Calculated properties

α-cristobalite SiO2(101) slab bearing 4.9 single silanols (≡Si-OH) per square nanometer of surface, band of the O-H stretch of weakly hydrogen-bonded OH bonded to Si (2 modes per cell) at the reacting site before the step O-HfCl3* + H2O2 → O-HfCl2(OOH)* + HCl (earlier: HfCl4 binds at O-H and loses Cl as HCl), cell covering 1.6 square nanometres by r2SCAN+rVV10 (remark: such values missed their lab check in r2SCAN+rVV10) → position of the band's lowest-lying mode in the harmonic approximation 3776 cm-1, highest harmonic frequency in the band 3783 cm-1